Relaxed structures from a DFT study of Ni on Ga's site at the P core of the 30° Shockley partial in GaP (F-43m)

They can include metastable forms and reference structures, such as a clean host or a free molecule. Learned potentials proposed many of the starting structures, and made any amorphous part.

The defect in the dipole's cell (Ga287NiP288, charge -3), relaxed in r2SCAN:
576
Lattice="20.6184 -18.908 0.9328 19.5518 18.908 -0.8187 0 0 15.4207" pbc="T T T"
P 12.012 9.042 -0.343
Ga 27.621 9.847 -0.275
P 16.528 5.894 -0.175
Ga 25.439 6.68 -0.196
P 18.738 9.032 -0.156
P 25.412 9.033 -0.2
Ga 14.254 9.82 -0.223
P 14.285 12.189 -0.198
P 21.066 2.743 -0.066
Ga 16.578 3.534 -0.11
Ga 23.281 3.533 -0.091
P 23.221 5.89 -0.144
Ga 18.756 6.674 -0.144
Ga 20.966 9.821 -0.15
P 20.973 12.176 -0.116
Ga 16.529 12.97 -0.125
Ga 23.196 12.979 -0.14
P 23.227 15.323 -0.07
Ga 14.598 0.388 0.048
Ga 21.171 0.384 0.044
P 16.596 15.331 -0.043
Ga 18.845 16.134 -0.016
P 12.455 -0.44 0.137
Ga 25.825 -2.746 0.23
Ga 12.464 -2.797 0.273
P 28.167 -6.67 0.388
Ga 10.31 -6.028 0.445
P 30.426 -3.447 0.388
Ga 30.407 -5.837 0.481
P 10.327 -3.727 0.463
P 8.068 -6.729 0.575
Ga 5.87 -2.697 0.697
Ga 32.696 -2.701 0.826
Ga 3.86 0.377 0.933
P 6.014 -0.373 0.993
P 39.649 -0.408 1.061
Ga 37.452 0.392 1.118
P 32.87 -0.354 1.228
P 4.096 2.745 1.173
Ga 6.4 3.452 1.333
P 6.393 5.867 1.333
Ga 33.169 3.604 1.44
P 33.203 5.954 1.475
Ga 8.63 6.65 1.51
P 10.963 2.68 1.643
P 30.954 2.888 1.608
Ga 28.759 6.737 1.61
P 28.743 9.079 1.63
Ga 10.889 9.857 1.56
P 9.066 -0.496 1.74
Ga 13.168 3.514 1.733
P 13.153 5.887 1.659
P 26.559 5.904 1.723
Ga 15.385 6.671 1.737
P 15.383 9.038 1.717
Ga 24.301 9.828 1.736
P 17.716 2.746 1.841
P 24.403 2.749 1.839
Ga 19.937 3.53 1.85
Ga 26.613 3.544 1.776
P 19.881 5.889 1.792
Ga 22.104 6.676 1.783
P 22.08 9.032 1.773
Ga 17.617 9.821 1.769
P 17.638 12.182 1.804
P 24.301 12.176 1.766
Ga 19.872 12.975 1.822
P 28.887 -0.389 1.881
Ga 24.53 0.39 1.936
P 19.927 15.331 1.903
Ga 22.164 16.143 1.885
P 15.641 -0.399 2.03
P 22.319 -0.403 1.973
Ga 11.208 0.318 1.98
Ga 17.846 0.389 1.99
P 18.02 -16.145 2.121
Ga 20.253 -15.356 2.094
P 20.23 -3.545 2.107
Ga 15.76 -2.756 2.131
Ga 22.453 -2.761 2.11
P 20.306 -12.989 2.167
Ga 15.869 -12.183 2.221
Ga 22.546 -12.211 2.184
P 15.869 -9.826 2.244
P 22.555 -9.841 2.206
Ga 18.092 -9.046 2.204
P 18.066 -6.687 2.186
P 24.778 -6.691 2.222
Ga 20.289 -5.905 2.173
P 13.56 -3.557 2.217
P 26.972 -3.534 2.199
Ga 29.205 -2.709 2.239
Ga 30.942 0.629 2.239
Ga 24.793 -9.059 2.25
Ga 13.603 -5.911 2.26
Ga 27.014 -5.899 2.29
Ga 9.165 -2.774 2.296
P 29.278 -9.866 2.392
Ga 11.417 -9.063 2.368
P 11.399 -6.72 2.392
P 31.533 -6.665 2.442
Ga 6.958 -5.909 2.511
P 6.968 -3.584 2.567
Ni 7.288 0.365 2.636
Ga 33.785 -5.911 2.652
P 33.841 -3.547 2.734
Ga 36.11 -2.777 2.826
P 2.753 -0.406 2.86
Ga 0.569 0.393 2.917
P 36.341 -0.417 3.028
Ga 34.151 0.362 3.125
P 7.507 2.522 3.18
P 34.253 2.754 3.325
Ga 32.099 6.726 3.423
Ga 9.671 3.42 3.466
Ga 29.887 3.699 3.547
P 9.777 5.835 3.458
P 29.859 6.021 3.538
P 12.017 9.048 3.512
Ga 11.995 6.661 3.558
Ga 14.254 9.829 3.632
Ga 27.632 9.85 3.575
P 14.337 2.741 3.7
P 27.726 2.76 3.696
Ga 16.567 3.523 3.748
P 16.521 5.886 3.68
P 23.228 5.893 3.708
Ga 18.751 6.671 3.712
Ga 25.445 6.69 3.655
P 18.738 9.031 3.698
P 25.417 9.043 3.652
Ga 20.967 9.823 3.704
P 14.28 12.199 3.66
P 20.983 12.18 3.737
Ga 16.524 12.974 3.733
Ga 23.209 12.99 3.707
Ga 27.8 0.376 3.825
P 21.07 2.745 3.786
Ga 23.284 3.534 3.761
P 16.58 15.334 3.823
P 23.273 15.34 3.78
Ga 18.825 16.132 3.841
P 18.998 -0.402 3.909
P 25.603 -0.403 3.903
Ga 14.444 0.387 3.925
Ga 21.202 0.387 3.891
P 21.35 -16.144 4.014
Ga 23.61 -15.37 4.029
Ga 19.106 -2.76 4.025
P 12.218 -0.418 4.025
Ga 16.913 -15.352 4.065
P 16.968 -12.985 4.133
P 23.656 -12.993 4.111
Ga 19.195 -12.202 4.101
P 19.203 -9.836 4.128
Ga 21.434 -9.055 4.129
P 21.411 -6.691 4.109
Ga 16.949 -5.905 4.115
Ga 23.643 -5.91 4.134
P 16.896 -3.548 4.054
P 23.585 -3.549 4.06
Ga 12.417 -2.764 4.135
Ga 25.815 -2.755 4.093
Ga 25.907 -12.216 4.171
P 25.918 -9.837 4.191
Ga 14.759 -9.047 4.183
P 14.735 -6.695 4.171
P 28.171 -6.665 4.243
P 30.441 -3.442 4.238
P 12.546 -9.842 4.264
Ga 28.161 -9.05 4.293
Ga 10.252 -5.876 4.304
Ga 30.412 -5.833 4.333
P 10.204 -3.502 4.304
P 8.058 -6.713 4.42
Ga 5.943 -2.679 4.535
P 6.265 -0.347 4.476
Ga 32.734 -2.732 4.668
Ga 4.042 0.361 4.74
Ga 31.01 0.626 4.721
P 39.587 -0.408 4.93
Ga 37.393 0.395 5.001
P 4.122 2.75 5.007
Ga 6.41 3.511 5.001
P 33.06 -0.41 5.073
P 6.401 5.895 5.175
Ga 33.19 3.609 5.276
P 33.211 5.957 5.331
Ga 8.642 6.656 5.339
P 30.99 2.872 5.424
Ga 10.892 9.861 5.411
P 10.93 2.671 5.491
P 13.143 5.87 5.514
Ga 28.755 6.744 5.489
P 28.741 9.083 5.492
Ga 13.163 3.492 5.596
Ga 26.604 3.548 5.612
P 19.882 5.888 5.645
P 26.555 5.908 5.577
Ga 15.379 6.663 5.592
Ga 22.105 6.674 5.635
P 15.38 9.031 5.569
P 22.079 9.03 5.627
Ga 17.616 9.816 5.622
Ga 24.3 9.82 5.59
P 24.293 12.169 5.623
P 29.064 -0.339 5.727
P 17.722 2.746 5.691
P 24.396 2.749 5.695
Ga 19.942 3.53 5.702
P 17.64 12.178 5.655
Ga 19.874 12.973 5.67
P 19.931 15.331 5.747
Ga 22.165 16.145 5.713
P 15.662 -0.405 5.824
P 22.297 -0.405 5.843
Ga 17.862 0.389 5.811
Ga 24.499 0.389 5.817
Ga 20.242 -15.353 5.947
P 18.005 -16.143 5.98
P 20.302 -12.986 6.022
Ga 22.541 -12.203 6.032
P 18.065 -6.687 6.047
Ga 20.288 -5.906 6.031
P 13.569 -3.567 6.038
P 20.227 -3.546 5.968
Ga 15.768 -2.762 5.97
Ga 22.449 -2.762 5.969
Ga 11.146 0.363 6.019
Ga 15.875 -12.18 6.075
P 15.871 -9.824 6.103
P 22.555 -9.834 6.061
Ga 24.795 -9.052 6.106
Ga 18.093 -9.046 6.061
P 24.785 -6.682 6.077
Ga 13.61 -5.921 6.1
Ga 27.025 -5.886 6.144
P 26.994 -3.517 6.051
Ga 29.233 -2.677 6.087
P 29.282 -9.862 6.247
Ga 11.418 -9.068 6.19
P 11.402 -6.725 6.181
P 31.531 -6.662 6.3
Ga 6.955 -5.944 6.37
P 6.944 -3.61 6.439
Ga 9.153 -2.874 6.354
Ga 33.782 -5.907 6.516
P 33.828 -3.543 6.614
P 2.776 -0.397 6.637
Ga 7.026 0.372 6.596
Ga 36.093 -2.765 6.693
Ga 0.583 0.395 6.724
P 36.272 -0.401 6.925
P 9.135 -0.589 7.038
Ga 34.064 0.42 7.047
P 7.457 2.717 7.013
P 34.24 2.786 7.191
Ga 9.736 3.439 7.338
P 9.762 5.837 7.313
Ga 32.092 6.73 7.276
Ga 29.894 3.595 7.382
P 29.874 5.952 7.384
Ga 11.997 6.656 7.412
P 12.012 9.042 7.366
Ga 27.622 9.84 7.433
P 27.709 2.775 7.541
P 16.529 5.894 7.534
Ga 25.439 6.678 7.513
P 25.411 9.032 7.508
Ga 14.254 9.82 7.486
P 14.285 12.189 7.512
Ga 27.877 0.422 7.619
P 14.366 2.739 7.554
P 21.066 2.743 7.643
Ga 16.584 3.535 7.6
Ga 23.282 3.532 7.618
P 23.221 5.889 7.565
Ga 18.758 6.674 7.566
P 18.738 9.033 7.554
Ga 20.967 9.82 7.559
P 20.972 12.177 7.593
Ga 16.529 12.97 7.584
Ga 23.197 12.969 7.563
P 23.217 15.322 7.634
P 25.663 -0.391 7.729
P 16.595 15.331 7.668
Ga 18.842 16.134 7.691
P 12.456 -0.443 7.836
P 18.96 -0.4 7.772
Ga 14.608 0.39 7.759
Ga 21.172 0.384 7.755
P 21.354 -16.142 7.859
Ga 23.611 -15.36 7.852
Ga 16.912 -15.348 7.927
P 16.88 -3.544 7.912
P 23.595 -3.543 7.913
Ga 19.095 -2.758 7.882
Ga 25.825 -2.746 7.94
P 16.967 -12.983 7.991
P 23.654 -12.989 7.958
Ga 19.195 -12.201 7.958
Ga 25.903 -12.217 8.018
P 19.206 -9.836 7.984
P 25.918 -9.839 8.047
Ga 21.436 -9.054 7.985
Ga 14.749 -9.047 8.039
P 14.722 -6.691 8.03
P 21.417 -6.689 7.964
Ga 16.939 -5.903 7.972
Ga 23.648 -5.905 7.988
Ga 12.482 -2.804 7.983
P 12.527 -9.823 8.119
Ga 28.16 -9.053 8.147
P 28.167 -6.669 8.1
P 30.425 -3.447 8.099
Ga 10.314 -6.048 8.155
Ga 30.407 -5.836 8.191
P 10.338 -3.738 8.155
P 8.068 -6.734 8.276
Ga 5.875 -2.779 8.39
Ga 32.696 -2.701 8.536
P 5.92 -0.41 8.527
Ga 3.769 0.405 8.633
P 39.646 -0.407 8.77
Ga 37.448 0.393 8.829
P 32.868 -0.354 8.937
P 4.067 2.762 8.87
Ga 6.349 3.52 8.928
P 6.386 5.895 9.036
Ga 33.169 3.603 9.15
P 33.203 5.952 9.185
Ga 8.639 6.647 9.208
P 9.197 -0.598 9.306
P 10.978 2.691 9.338
P 30.954 2.888 9.318
Ga 28.76 6.735 9.32
P 28.744 9.077 9.34
Ga 10.89 9.854 9.268
Ga 13.198 3.519 9.443
P 13.155 5.887 9.368
P 26.559 5.904 9.433
Ga 15.39 6.672 9.448
P 15.383 9.037 9.427
Ga 24.302 9.819 9.446
P 24.404 2.749 9.549
Ga 26.613 3.543 9.486
P 19.881 5.888 9.502
Ga 22.105 6.674 9.493
P 22.08 9.031 9.483
Ga 17.618 9.82 9.479
P 17.638 12.182 9.514
P 24.298 12.171 9.475
Ga 19.872 12.972 9.532
P 28.886 -0.389 9.592
Ga 24.531 0.39 9.646
P 17.719 2.746 9.551
Ga 19.94 3.53 9.56
P 19.923 15.331 9.612
Ga 22.158 16.132 9.593
P 15.642 -0.4 9.741
P 22.32 -0.403 9.682
Ga 11.29 0.362 9.696
Ga 17.849 0.389 9.7
P 18.018 -16.144 9.832
Ga 20.25 -15.353 9.799
P 20.231 -3.545 9.818
Ga 15.768 -2.758 9.841
Ga 22.453 -2.76 9.82
P 20.304 -12.988 9.877
Ga 15.87 -12.184 9.931
Ga 22.542 -12.209 9.889
P 22.554 -9.84 9.917
Ga 18.092 -9.047 9.914
P 18.067 -6.688 9.897
P 24.777 -6.689 9.934
Ga 20.29 -5.905 9.883
P 13.567 -3.561 9.929
P 26.971 -3.534 9.91
Ga 29.204 -2.709 9.95
Ga 30.941 0.629 9.95
P 15.87 -9.828 9.954
Ga 24.791 -9.057 9.962
Ga 13.608 -5.917 9.97
Ga 27.014 -5.898 10.001
Ga 9.188 -2.88 10.01
P 29.278 -9.87 10.103
Ga 11.419 -9.068 10.079
P 11.402 -6.723 10.104
P 31.532 -6.668 10.153
Ga 6.963 -5.949 10.22
P 6.973 -3.606 10.271
Ga 33.784 -5.913 10.362
P 33.839 -3.549 10.445
Ga 7.2 0.374 10.355
Ga 36.108 -2.778 10.537
P 2.74 -0.41 10.575
Ga 0.547 0.394 10.63
P 36.337 -0.418 10.738
Ga 34.148 0.362 10.835
P 7.496 2.702 10.864
P 34.252 2.754 11.036
Ga 32.1 6.724 11.133
Ga 9.774 3.426 11.201
P 9.77 5.827 11.172
P 29.859 6.021 11.249
P 12.012 9.039 11.223
Ga 29.887 3.699 11.258
Ga 12.003 6.653 11.273
Ga 14.252 9.824 11.343
Ga 27.634 9.845 11.286
P 14.342 2.739 11.416
P 27.726 2.76 11.407
P 16.523 5.887 11.392
P 23.228 5.893 11.419
Ga 18.754 6.671 11.423
Ga 25.446 6.688 11.366
P 18.739 9.032 11.409
P 25.418 9.042 11.364
Ga 20.969 9.822 11.416
P 14.277 12.194 11.37
P 20.982 12.181 11.448
Ga 16.521 12.97 11.444
Ga 23.211 12.976 11.423
Ga 27.8 0.377 11.536
P 21.071 2.745 11.497
Ga 16.574 3.524 11.46
Ga 23.285 3.534 11.472
P 16.578 15.331 11.532
P 23.262 15.331 11.49
P 19 -0.402 11.619
P 25.603 -0.403 11.614
Ga 14.454 0.385 11.64
Ga 21.204 0.388 11.6
Ga 18.822 16.131 11.554
P 21.342 -16.143 11.725
Ga 23.594 -15.359 11.743
Ga 19.108 -2.76 11.736
P 12.218 -0.415 11.748
Ga 16.913 -15.352 11.777
P 16.967 -12.985 11.844
P 23.648 -12.99 11.823
Ga 19.194 -12.202 11.813
P 19.203 -9.836 11.84
Ga 21.433 -9.056 11.841
P 21.411 -6.691 11.821
Ga 16.95 -5.906 11.826
Ga 23.642 -5.908 11.846
P 16.897 -3.549 11.766
P 23.585 -3.548 11.771
Ga 12.426 -2.767 11.844
Ga 25.814 -2.754 11.803
Ga 25.896 -12.215 11.891
P 25.917 -9.839 11.903
Ga 14.76 -9.049 11.893
P 14.737 -6.697 11.883
P 30.44 -3.444 11.949
P 12.547 -9.844 11.975
Ga 28.161 -9.053 12.006
P 28.17 -6.669 11.954
Ga 10.259 -5.887 12.021
Ga 30.412 -5.835 12.044
P 10.212 -3.507 12.034
P 8.061 -6.716 12.137
Ga 5.947 -2.783 12.257
Ga 32.733 -2.733 12.379
P 6.198 -0.429 12.368
Ga 31.01 0.626 12.432
Ga 3.961 0.377 12.473
P 39.581 -0.409 12.645
Ga 37.387 0.395 12.711
P 4.101 2.748 12.725
P 33.059 -0.411 12.783
Ga 6.37 3.506 12.815
P 6.396 5.887 12.887
Ga 33.189 3.61 12.986
P 33.211 5.957 13.042
P 30.99 2.872 13.135
Ga 8.644 6.647 13.069
Ga 10.889 9.856 13.125
P 10.933 2.667 13.226
P 13.143 5.87 13.231
Ga 28.755 6.744 13.2
P 28.741 9.084 13.205
Ga 13.171 3.493 13.313
Ga 26.604 3.548 13.323
P 26.555 5.908 13.289
Ga 15.381 6.663 13.304
Ga 22.106 6.674 13.346
P 15.379 9.03 13.28
P 22.079 9.03 13.339
Ga 17.616 9.815 13.334
Ga 24.301 9.819 13.303
P 24.294 12.168 13.339
P 29.063 -0.339 13.437
P 17.722 2.746 13.404
P 24.397 2.749 13.406
Ga 19.942 3.53 13.413
P 19.883 5.888 13.356
P 17.639 12.177 13.365
Ga 19.874 12.971 13.385
Ga 22.165 16.138 13.441
P 15.666 -0.405 13.538
Ga 17.864 0.389 13.519
Ga 24.499 0.39 13.527
P 19.93 15.329 13.457
P 22.297 -0.405 13.554
P 18.005 -16.143 13.692
Ga 20.241 -15.353 13.666
P 20.3 -12.987 13.734
Ga 20.288 -5.906 13.742
P 20.227 -3.546 13.679
Ga 15.766 -2.762 13.681
Ga 22.448 -2.762 13.68
Ga 15.874 -12.18 13.787
Ga 22.539 -12.205 13.753
P 15.871 -9.824 13.815
P 22.555 -9.836 13.772
Ga 24.794 -9.053 13.82
Ga 18.093 -9.046 13.773
P 18.065 -6.686 13.758
P 24.785 -6.683 13.787
Ga 13.61 -5.918 13.81
P 13.567 -3.565 13.753
P 26.993 -3.517 13.761
Ga 29.233 -2.677 13.797
Ga 11.116 0.34 13.759
Ga 11.419 -9.068 13.901
P 11.404 -6.727 13.898
Ga 27.024 -5.887 13.855
P 29.279 -9.87 13.957
P 31.529 -6.667 14.01
Ga 6.958 -5.946 14.093
Ga 9.151 -2.841 14.091
Ga 33.78 -5.91 14.227
P 6.949 -3.615 14.178
P 33.827 -3.545 14.324
Ga 36.093 -2.767 14.404
P 2.777 -0.409 14.37
Ga 0.585 0.393 14.437
Ga 7.048 0.371 14.473
P 36.271 -0.402 14.636
P 9.152 -0.586 14.8
Ga 34.064 0.42 14.758
P 7.456 2.712 14.76
P 34.24 2.786 14.902
P 9.76 5.836 15.033
Ga 32.091 6.732 14.987
Ga 9.736 3.435 15.085
Ga 29.894 3.596 15.092
P 29.874 5.953 15.095
Ga 11.993 6.656 15.13
Ga 27.877 0.422 15.329
P 14.36 2.738 15.27
P 27.709 2.776 15.252
P 25.663 -0.391 15.44
P 18.96 -0.4 15.483
P 21.358 -16.145 15.572
Ga 23.617 -15.369 15.61
Ga 16.912 -15.348 15.639
P 16.878 -3.543 15.624
P 23.594 -3.543 15.624
Ga 19.092 -2.757 15.592
P 16.967 -12.983 15.702
P 23.656 -12.995 15.671
Ga 19.195 -12.201 15.672
P 19.206 -9.836 15.695
Ga 21.437 -9.054 15.697
Ga 14.748 -9.044 15.75
P 14.72 -6.688 15.741
P 21.417 -6.69 15.675
Ga 16.937 -5.902 15.683
Ga 23.648 -5.906 15.699
Ga 25.908 -12.228 15.757
P 12.526 -9.822 15.83
P 25.919 -9.846 15.755
Ga 28.159 -9.055 15.861
